First-principles data

## CuNi12Zn3 (P4/mmm, no. 123)
r²SCAN results
volume magnetization μ0M: 0.40 T
Fermi-level spin polarization: -46 %

## CuO24P6Sb3 (R3, no. 146)
r²SCAN results
volume magnetization μ0M: 0.053 T